Computed values

Calculations on a nanosheet of AuGaBrI₃ [#1] (1-layer) with TASK (remark: doubtful) yield an ionization potential of 6.5 eV.